Computed values

Formula & Case & Functional & Remark & Result \\
\hline
surface step Al(C2H5)Cl2* → AlCl2* + C2H5* on aluminum/copper-terminated θ-CuAl2(101) & - & harmonic transition-state theory on r2SCAN+rVV10//rev-vdW-DF2 & the same calculation in rev-vdW-DF2 missed its lab check on barriers & log10 of the forward rate constant in s⁻¹ at 200 °C 4.2; log10 of the forward rate constant in s⁻¹ at 300 °C 5.7; log10 of the forward rate constant in s⁻¹ at 400 °C 6.7; common logarithm of the rate constant of the back reaction in s⁻¹ per site, at 300 °C and unit coverages 6.6; base-10 logarithm of the reactive sticking coefficient at 300 °C 0.0 \\
the reaction Rh(EtCp)(cod)* → Rh(cyclo[CH2CH2CHCHCH2CHCHCH])(EtCp)* + H* on Rh(211) & cod: 1,5-cyclooctadiene & harmonic transition-state theory on RPBE//rev-vdW-DF2 & an adsorbate's ring lies on the surface, and has nearly left its metal; the reactant is unbound in this method, so this means little & log10 of the forward rate constant in s⁻¹ at 200 °C 8.9; log10 of the forward rate constant in s⁻¹ at 300 °C 9.7; log10 of the forward rate constant in s⁻¹ at 400 °C 10.2 \\
reaction HCO* → CH* + O* on Ni-terminated δ-Ni2Si(100) (axes b < a < c) precovered with 15.3 Si per nm² & 1.05 nm² surface supercell & harmonic transition-state theory on RPBE//rev-vdW-DF2 & - & log10 of the forward rate constant in s⁻¹ at 200 °C 6.4; log10 of the forward rate constant in s⁻¹ at 300 °C 7.6; log10 of the forward rate constant in s⁻¹ at 400 °C 8.5; common logarithm of the rate constant of the back reaction in s⁻¹ per site, at 300 °C and unit coverages -8.5 \\
the reaction Ru(CH2CHCH2)2(cod)* + O* → Ru(CH2CHCH2)2* + cyclo[CH(O)CH2CH2CHCHCH2CH2CH]* on Ru(0001) precovered with 7.5 O per nm² & 1.59 nm² cell, cod: 1,5-cyclooctadiene & harmonic transition-state theory on RPBE//rev-vdW-DF2 & only an estimate, as no saddle converged; may be too fast, as any rise to the separated fragments isn't counted & 200 °C forward rate constant per site at unit coverages, log10(k/s⁻¹) -26.9; 300 °C forward rate constant per site at unit coverages, log10(k/s⁻¹) -19.6; 400 °C forward rate constant per site at unit coverages, log10(k/s⁻¹) -14.5 \\
elementary step Si2Cl6* + * → SiCl2SiCl3* + Cl* on Mo5Si3(110) with Si termination & - & harmonic transition-state theory on r2SCAN+rVV10//rev-vdW-DF2 & the same calculation in rev-vdW-DF2 missed its lab check on barriers & log10 of the forward rate constant in s⁻¹ at 200 °C 8.6; log10 of the forward rate constant in s⁻¹ at 300 °C 9.2; log10 of the forward rate constant in s⁻¹ at 400 °C 9.6; common logarithm of the rate constant of the back reaction in s⁻¹ per site, at 300 °C and unit coverages -7.6; base-10 logarithm of the reactive sticking coefficient at 300 °C -3.3 \\
the reaction CH3CH* → CH3* + CH* on Al-terminated D023-ZrAl3(110) & - & harmonic transition-state theory on rev-vdW-DF2 & this method missed its lab check on barriers & log10 of the forward rate constant in s⁻¹ at 200 °C -5.5; log10 of the forward rate constant in s⁻¹ at 300 °C -2.3; log10 of the forward rate constant in s⁻¹ at 400 °C 0.1; common logarithm of the rate constant of the back reaction in s⁻¹ per site, at 300 °C and unit coverages -2.4 \\
reaction CoCp2* → Co(Cp)* + (Cp)* on Co/Si-terminated CoSi(100) precovered with 6.4 Cl per nm² & 1.56 nm² surface supercell & harmonic transition-state theory on optB88-vdW//rev-vdW-DF2 & the same calculation in rev-vdW-DF2 missed its lab check on clean surfaces' barriers; includes a transfer of charge that depends on the cell, and is probably overstated; DFT didn't follow the whole path; may be too fast, as any rise to the separated fragments isn't counted & log10 of the forward rate constant in s⁻¹ at 200 °C -11.1; log10 of the forward rate constant in s⁻¹ at 300 °C -6.9; log10 of the forward rate constant in s⁻¹ at 400 °C -4.0 \\
reaction Ir(cod)(Cp)* → Ir(cyclo[CCH2CH2CHCHCH2CH2CH])(Cp)* + H* on Ir(111) precovered with 7.4 O per nm² & 1.61 nm² cell, cod: 1,5-cyclooctadiene & harmonic transition-state theory on optB88-vdW//rev-vdW-DF2 & the same calculation in rev-vdW-DF2 missed its lab check on clean surfaces' barriers; the barrier may be too high, as the path starts above the reactants' lowest state; may be too fast, as any rise to the separated fragments isn't counted & log10 of the forward rate constant in s⁻¹ at 200 °C -0.8; log10 of the forward rate constant in s⁻¹ at 300 °C 1.7; log10 of the forward rate constant in s⁻¹ at 400 °C 3.5 \\
the reaction CH2CH* → C2H2* + H* on Si/Ti-terminated C54-TiSi2(131) (axes a < b < c) & - & harmonic transition-state theory on r2SCAN+rVV10//rev-vdW-DF2 & the same calculation in rev-vdW-DF2 missed its lab check on barriers & log10 of the forward rate constant in s⁻¹ at 200 °C 6.6; log10 of the forward rate constant in s⁻¹ at 300 °C 7.7; log10 of the forward rate constant in s⁻¹ at 400 °C 8.5; common logarithm of the rate constant of the back reaction in s⁻¹ per site, at 300 °C and unit coverages 8.5 \\
reaction Al(CH3)2(Cp)* → Al(CH3)(Cp)* + CH3* on Al-terminated NiAl(100) & - & harmonic transition-state theory on optB88-vdW//rev-vdW-DF2 & the same calculation in rev-vdW-DF2 missed its lab check on barriers; an adsorbate's ring lies on the surface, and has nearly left its metal & log10 of the forward rate constant in s⁻¹ at 200 °C 8.2; log10 of the forward rate constant in s⁻¹ at 300 °C 9.1; log10 of the forward rate constant in s⁻¹ at 400 °C 9.8; common logarithm of the rate constant of the back reaction in s⁻¹ per site, at 300 °C and unit coverages 5.1 \\
the reaction Al(N(CH3)2)3Cl* → Al(N(CH3)2)3* + Cl* on Al/Cu-terminated η2-CuAl(001) (axes b < c < a) & - & harmonic transition-state theory on RPBE//rev-vdW-DF2 & - & log10 of the forward rate constant in s⁻¹ at 200 °C 5.8; log10 of the forward rate constant in s⁻¹ at 300 °C 7.3; log10 of the forward rate constant in s⁻¹ at 400 °C 8.3; common logarithm of the rate constant of the back reaction in s⁻¹ per site, at 300 °C and unit coverages 2.0 \\
Al(CH3)2Cl* → Al(CH3)Cl* + CH3* step on a mixed Al/Sc-terminated Al3Sc(111) slab carrying 4.3 co-adsorbed N(CH3)2 per nm² & 1.16 nm² surface supercell & harmonic transition-state theory on RPBE//rev-vdW-DF2 & the surface itself rearranges; the layer rearranges into a higher form than its reference, and a lower one may exist; an adsorbed state may be short-lived; the saddle has no imaginary mode on a rigid slab; may be too fast, as any rise to the separated fragments isn't counted; the reactant is unbound in this method, so this means little & log10 of the forward rate constant in s⁻¹ at 200 °C -18.8; log10 of the forward rate constant in s⁻¹ at 300 °C -13.5; log10 of the forward rate constant in s⁻¹ at 400 °C -9.7 \\
bond scission SiH3CH3* → SiH2CH3* + H* on Ni/Si-terminated NiSi(111) bearing 1.9 coadsorbed dimethylaminopropoxide (dmap) per nm² & 1.54 nm² cell, dmap: 1-dimethylamino-2-propoxide & harmonic transition-state theory on rev-vdW-DF2 & this method missed its lab check on clean surfaces' barriers; an adsorbed state may be short-lived; the layer has a lower arrangement that the search missed; the saddle has no imaginary mode on a rigid slab; the barrier may be too low, as DFT didn't follow the whole path & log10 of the forward rate constant in s⁻¹ at 200 °C 11.5; log10 of the forward rate constant in s⁻¹ at 300 °C 11.4; log10 of the forward rate constant in s⁻¹ at 400 °C 11.4 \\
reaction Ti(N(CH3)2)2Cl2* → Ti(CH3NCH2)(N(CH3)2)Cl2* + H* on Al-terminated Al3Ti(110) precovered with 2.9 N(CH3)2 per nm² & 1.4 nm² surface supercell & harmonic transition-state theory on rev-vdW-DF2 & this method missed its lab check on clean surfaces' barriers; the layer rearranges into a higher form than its reference, and a lower one may exist; the program warned about an electronic state; may be too fast, as any rise to the separated fragments isn't counted & log10 of the forward rate constant in s⁻¹ at 200 °C -0.2; log10 of the forward rate constant in s⁻¹ at 300 °C 2.1; log10 of the forward rate constant in s⁻¹ at 400 °C 3.8 \\
the reaction AlClF* → AlCl* + F* on Al-terminated Ni2Al3(10-11) & - & harmonic transition-state theory on optB88-vdW//rev-vdW-DF2 & the same calculation in rev-vdW-DF2 missed its lab check on barriers & log10 of the forward rate constant in s⁻¹ at 200 °C 9.2; log10 of the forward rate constant in s⁻¹ at 300 °C 9.8; log10 of the forward rate constant in s⁻¹ at 400 °C 10.3; common logarithm of the rate constant of the back reaction in s⁻¹ per site, at 300 °C and unit coverages 7.1 \\
reaction Si2Cl6* → SiCl2SiCl3* + Cl* on Si-terminated TaSi2(10-12) precovered with 2.6 N(CH3)2 per nm² & 1.53 nm² surface supercell & harmonic transition-state theory on RPBE//rev-vdW-DF2 & may be too fast, as any rise to the separated fragments isn't counted; the reactant is unbound in this method, so this means little & log10 of the forward rate constant in s⁻¹ at 200 °C -1.0; log10 of the forward rate constant in s⁻¹ at 300 °C 1.5; log10 of the forward rate constant in s⁻¹ at 400 °C 3.2 \\
decomposition of chemisorbed or physisorbed CH3CHCCHCCHCH to surface-bound CH3CCCHCCHCH and H on Co/Si-terminated CoSi2(110) & - & harmonic transition-state theory on optB88-vdW//rev-vdW-DF2 & the same calculation in rev-vdW-DF2 missed its lab check on barriers & log10 of the forward rate constant in s⁻¹ at 200 °C 0.6; log10 of the forward rate constant in s⁻¹ at 300 °C 2.7; log10 of the forward rate constant in s⁻¹ at 400 °C 4.3; common logarithm of the rate constant of the back reaction in s⁻¹ per site, at 300 °C and unit coverages 8.2 \\
the reaction Hf(N(CH3)2)3(NH)* → Hf(N(CH3)2)3* + NH* on Hf/N-terminated HfN(100) & - & harmonic transition-state theory on optB88-vdW//rev-vdW-DF2 & the same calculation in rev-vdW-DF2 missed its lab check on barriers & log10 of the forward rate constant in s⁻¹ at 200 °C -9.5; log10 of the forward rate constant in s⁻¹ at 300 °C -5.7; log10 of the forward rate constant in s⁻¹ at 400 °C -3.0; common logarithm of the rate constant of the back reaction in s⁻¹ per site, at 300 °C and unit coverages 9.8 \\
splitting of surface-bound MoCl4 into adsorbed MoCl3 and one chlorine adatom on the silicon-terminated (112) face of tetragonal MoSi2 precovered with 7.3 hydrogen atoms per square nanometer & 1.24 nm² surface supercell & harmonic transition-state theory on RPBE//rev-vdW-DF2 & the layer rearranges into a higher form than its reference, and a lower one may exist; may be too fast, as any rise to the separated fragments isn't counted & log10 of the forward rate constant in s⁻¹ at 200 °C 12.1; log10 of the forward rate constant in s⁻¹ at 300 °C 12.3; log10 of the forward rate constant in s⁻¹ at 400 °C 12.4; log10 of the reactive sticking coefficient at 300 °C, neglecting site blocking by the layer -3.5 \\
reaction H2* + Cl* → HCl* + H* on Si-terminated MnP-type RhSi(011) (axes b < a < c) precovered with 8.8 Cl per nm² & 1.58 nm² surface supercell & harmonic transition-state theory on r2SCAN+rVV10//rev-vdW-DF2 & the same calculation in rev-vdW-DF2 missed its lab check on clean surfaces' barriers & 200 °C forward rate constant per site at unit coverages, log10(k/s⁻¹) 6.4; 300 °C forward rate constant per site at unit coverages, log10(k/s⁻¹) 7.5; 400 °C forward rate constant per site at unit coverages, log10(k/s⁻¹) 8.3; common logarithm of the rate constant of the back reaction in s⁻¹ per site, at 300 °C and unit coverages 6.9 \\
reaction Ru(tmm)(CO)3* → Ru(CH2C(CH)CH2)(CO)3* + H* on Al-terminated RuAl(100) precovered with 5.0 C2H5 per nm² & 1.61 nm² cell, tmm: trimethylenemethane & harmonic transition-state theory on r2SCAN+rVV10//rev-vdW-DF2 & the same calculation in rev-vdW-DF2 missed its lab check on clean surfaces' barriers; may be too fast, as any rise to the separated fragments isn't counted & log10 of the forward rate constant in s⁻¹ at 200 °C -12.6; log10 of the forward rate constant in s⁻¹ at 300 °C -8.4; log10 of the forward rate constant in s⁻¹ at 400 °C -5.4; log10 of the reactive sticking coefficient at 300 °C, neglecting site blocking by the layer -22.1 \\
decomposition of surface-bound Si2H6 to surface-bound SiH3SiH2 and H on Mo(321) with 5.4 coadsorbed Si atoms per nm² & 1.11 nm² surface supercell & harmonic transition-state theory on optB88-vdW//rev-vdW-DF2 & the same calculation in rev-vdW-DF2 missed its lab check on clean surfaces' barriers; an adsorbate has partly split; it may split as it lands & log10 of the forward rate constant in s⁻¹ at 200 °C 11.6; log10 of the forward rate constant in s⁻¹ at 300 °C 11.9; log10 of the forward rate constant in s⁻¹ at 400 °C 12.1 \\